First-principles data

MoP (molybdenum phosphide) (space group P6̄m2, hexagonal), niobium diffusion by exchange with a vacancy, substitutional on the Mo site, paired with V_Mo | optB86b-vdW on r2SCAN geometries (remark: not checked against measurements; a structure wasn't relaxed in its final electronic state) | solute-vacancy binding energy (positive if they attract): 0.01 eV
RhAl (rhodium aluminide) (space group Pm3̄m, cubic), silicon diffusion by exchange with a vacancy, begun from Si on an Rh site and an Rh vacancy, lowest pair configuration with Si relocated to an Al site | PBEsol on r2SCAN geometries (remark: not checked against measurements; the host rearranges differently round the pair and the lone vacancy) | solute-vacancy binding energy (positive if they attract): 0.13 eV
Ni2Al3 (space group P-3m1), Nb migration by the vacancy mechanism, on Ni's site, paired with a vacancy of Ni | r²SCAN (remark: not checked against measurements; may not be converged with the cell's size) | solute-vacancy binding energy (positive if they attract): 1.50 eV
HfB₂ (hafnium diboride) (space group P6/mmm, hexagonal), platinum diffusion by exchange with a vacancy, substitutional on the Hf site, paired with V_Hf | r²SCAN (remark: not checked against measurements; may not be converged with the cell's size) | solute-vacancy binding energy (positive if they attract): 0.47 eV
TiSi₂ (titanium disilicide) (space group Fddd, orthorhombic), bismuth diffusion by exchange with a vacancy, replacing silicon, with a silicon-site vacancy as its partner, axes labelled in order of increasing length a, b, c | PBEsol on r2SCAN geometries (remark: not checked against measurements) | solute-vacancy binding energy (positive if they attract): 0.77 eV
IrSi (space group Pnma), Y migration by the vacancy mechanism, on Ir's site, paired with a vacancy of Ir, axes b < a < c | r²SCAN (remark: not checked against measurements; the host rearranges differently round the pair and the lone vacancy; in the lowest pair an atom of Si has filled the Ir vacancy and left its own site empty) | solute-vacancy binding energy (positive if they attract): 0.76 eV
RuSi (space group Pm-3m), Sc migration by the vacancy mechanism, on Ru's site, paired with a vacancy of Ru | r²SCAN (remark: not checked against measurements; may not be converged with the cell's size) | solute-vacancy binding energy (positive if they attract): 0.43 eV
Mo₂C (dimolybdenum carbide) (space group Pbcn, orthorhombic), zinc diffusion by exchange with a vacancy, replacing molybdenum, paired with a molybdenum vacancy, with a < c < b | r²SCAN (remark: not checked against measurements) | solute-vacancy binding energy (positive if they attract): 0.20 eV
RuAl (ruthenium aluminide) (space group Pm3̄m, cubic), silicon diffusion by exchange with a vacancy, begun from Si on an Ru site and an Ru vacancy, lowest pair configuration with Si relocated to an Al site | RPBE on r2SCAN geometries (remark: not checked against measurements; the host rearranges differently round the pair and the lone vacancy) | solute-vacancy binding energy (positive if they attract): 1.13 eV
TiSi (titanium monosilicide) (space group Pnma, orthorhombic), yttrium diffusion by exchange with a vacancy, Ti-site substitution plus Ti vacancy, b < c < a cell convention | optB86b-vdW on r2SCAN geometries (remark: not checked against measurements) | solute-vacancy binding energy (positive if they attract): 0.09 eV
Ru₂Al₃ (space group I4/mmm, tetragonal), chromium diffusion by exchange with a vacancy, substitutional on the Al site, paired with V_Al | optB86b-vdW on r2SCAN geometries (remark: not checked against measurements) | solute-vacancy binding energy (positive if they attract): 0.27 eV
NbC (niobium monocarbide) (space group Fm3̄m, cubic), lithium diffusion by exchange with a vacancy, substitutional on the Nb site, paired with V_Nb | optB86b-vdW on r2SCAN geometries (remark: not checked against measurements; may not be converged with the cell's size) | solute-vacancy binding energy (positive if they attract): -0.26 eV
NbB₂ (niobium diboride) (space group P6/mmm, hexagonal), manganese diffusion by exchange with a vacancy, substitutional on the Nb site, paired with V_Nb | r²SCAN (remark: not checked against measurements; the ideal crystal is unstable in this method) | solute-vacancy binding energy (positive if they attract): 0.02 eV
IrAl (space group Pm3̄m, cubic), lithium diffusion by exchange with a vacancy, substitutional on the Al site, paired with V_Al | optB86b-vdW on r2SCAN geometries (remark: not checked against measurements; may not be converged with the cell's size) | solute-vacancy binding energy (positive if they attract): -0.28 eV
Ni₂Si (dinickel silicide) (space group Pnma, orthorhombic), platinum diffusion by exchange with a vacancy, at a Ni lattice site with a paired Ni vacancy, cell axes ordered b < a < c | optB86b-vdW on r2SCAN geometries (remark: not checked against measurements) | solute-vacancy binding energy (positive if they attract): 0.18 eV
Mo₃Si (trimolybdenum silicide) (space group Pm3̄n, cubic), osmium diffusion by exchange with a vacancy, substitutional on the Mo site, paired with V_Mo | RPBE on r2SCAN geometries (remark: not checked against measurements) | solute-vacancy binding energy (positive if they attract): 0.43 eV
TaN (tantalum nitride) (space group P6̄m2, hexagonal), scandium diffusion by exchange with a vacancy, substitutional on the Ta site, paired with V_Ta | r²SCAN (remark: not checked against measurements) | solute-vacancy binding energy (positive if they attract): 0.63 eV
TiC (titanium carbide) (space group Fm3̄m, cubic), cadmium diffusion by exchange with a vacancy, substitutional on the Ti site, paired with V_Ti | optB86b-vdW on r2SCAN geometries (remark: not checked against measurements) | solute-vacancy binding energy (positive if they attract): 2.72 eV
VN (space group P-6m2), Pt migration by the vacancy mechanism, on V's site, paired with a vacancy of V | PBEsol on r2SCAN geometries (remark: not checked against measurements; a structure wasn't relaxed in its final electronic state) | solute-vacancy binding energy (positive if they attract): 1.07 eV
Nb₄N₃ (space group I4/mmm, tetragonal), potassium diffusion by exchange with a vacancy, substitutional on the Nb site, paired with V_Nb | r²SCAN (remark: not checked against measurements; the host rearranges differently round the pair and the lone vacancy) | solute-vacancy binding energy (positive if they attract): 0.10 eV
ScAl (space group Pm3̄m, cubic), sodium diffusion by exchange with a vacancy, substitutional on the Sc site, paired with V_Sc | optB86b-vdW on r2SCAN geometries (remark: not checked against measurements) | solute-vacancy binding energy (positive if they attract): 0.01 eV
V2AlC (space group P63/mmc), Ag migration by the vacancy mechanism, on Al's site, paired with a vacancy of Al | RPBE on r2SCAN geometries (remark: not checked against measurements) | solute-vacancy binding energy (positive if they attract): -0.07 eV
RhSi (rhodium silicide) (space group Pnma, orthorhombic), silver diffusion by exchange with a vacancy, at a Rh lattice site with a paired Rh vacancy, cell axes ordered b < a < c | PBEsol on r2SCAN geometries (remark: not checked against measurements) | solute-vacancy binding energy (positive if they attract): 0.46 eV
RuTi (space group Pm3̄m, cubic), iron diffusion by exchange with a vacancy, substitutional on the Ru site, paired with V_Ru | RPBE on r2SCAN geometries (remark: not checked against measurements) | solute-vacancy binding energy (positive if they attract): 0.05 eV
HfN (hafnium nitride) (space group Fm3̄m, cubic), chromium diffusion by exchange with a vacancy, substitutional on the Hf site, paired with V_Hf | optB86b-vdW on r2SCAN geometries (remark: not checked against measurements) | solute-vacancy binding energy (positive if they attract): 0.28 eV
MoN (molybdenum mononitride) (space group Pnma, orthorhombic), iron diffusion by exchange with a vacancy, Mo-site substitution plus Mo vacancy, b < c < a cell convention | RPBE on r2SCAN geometries (remark: not checked against measurements; the perfect host can distort, which makes this less sure) | solute-vacancy binding energy (positive if they attract): 0.03 eV
WC (tungsten carbide) (space group P6̄m2, hexagonal), lanthanum diffusion by exchange with a vacancy, substitutional on the W site, paired with V_W | optB86b-vdW on r2SCAN geometries (remark: not checked against measurements; may not be converged with the cell's size) | solute-vacancy binding energy (positive if they attract): 2.54 eV
ZrN (zirconium nitride) (space group Fm3̄m, cubic), iridium diffusion by exchange with a vacancy, substitutional on the Zr site, paired with V_Zr | optB86b-vdW on r2SCAN geometries (remark: not checked against measurements) | solute-vacancy binding energy (positive if they attract): 0.12 eV
Nb₂N (diniobium nitride) (space group P3̄1m, trigonal), manganese diffusion by exchange with a vacancy, substitutional on the Nb site, paired with V_Nb | PBEsol on r2SCAN geometries (remark: not checked against measurements) | solute-vacancy binding energy (positive if they attract): 0.31 eV
Ni₃Si (trinickel silicide) (space group Pm3̄m, cubic), niobium diffusion by exchange with a vacancy, substitutional on the Ni site, paired with V_Ni | optB86b-vdW on r2SCAN geometries (remark: not checked against measurements) | solute-vacancy binding energy (positive if they attract): 0.36 eV
NiAl (nickel monoaluminide) (space group Pm3̄m, cubic), chromium diffusion by exchange with a vacancy, substitutional on the Al site, paired with V_Al | PBEsol on r2SCAN geometries (remark: not checked against measurements; in the lowest pair an atom of Ni has filled the Al vacancy and left its own site empty) | solute-vacancy binding energy (positive if they attract): 0.02 eV
Ti₃SiC₂ (titanium silicon carbide) (space group P6₃/mmc, hexagonal), gold diffusion by exchange with a vacancy, substitutional on the Si site, paired with V_Si | RPBE on r2SCAN geometries (remark: not checked against measurements) | solute-vacancy binding energy (positive if they attract): -0.01 eV